1. α-cristobalite SiO2(101) with 4.9 single silanols per nm², band of the Se-H stretch of SeH bonded to Hf (one mode per cell) at the reacting site after the step O-HfCl3* + H2Se → O-HfCl2(SeH)* + HCl (earlier: HfCl4 binds at O-H and loses Cl as HCl), 1.6 nm² cell: HSE06-D3(BJ) (remark: not checked against measurements; the product may have lower forms) infrared intensity per cell for polarization perpendicular to the surface 2.9 km/mol